Compound & System & Functional & Ru-C separation at the saddle point for the dissociating bond [Å] & Absolute value of the transition-state imaginary frequency, frozen slab [cm^-1] & net Bader charge on the adsorbate in the activated complex [e] & Zero-point energy correction to the forward activation energy [eV] \\
\hline
reaction Ru(C2H5)Cp(CO)2* → Ru(C2H5)Cp(CO)* + CO* on Ru(0001) precovered with 7.5 H per nm² & surface cell area 1.59 nm² & rev-vdW-DF2 & 2.48 & 96 & -0.60 & -0.03 \\